Calculated properties

rev-vdW-DF2 gives the band of the symmetric Hf-O stretch of OH bonded to Hf (mixed with the motion of the slab's own bonds; one mode per cell) at the reacting site before the step O-H* + O-Hf(OH)3* → (O)2Hf(OH)2* + H2O (earlier: HfCl4 binds at O-H and loses Cl as HCl, then H2O replaces the grafted group's Cl with OH, releasing HCl (three times)) on a-SiO2 terminated by OH at an areal density of 4.1 nm⁻² (supercell cross-section 1.5 nm²) (remark: one small patch, and a learned potential made the glass) a mean length of the stretching bonds of 1.935 Å.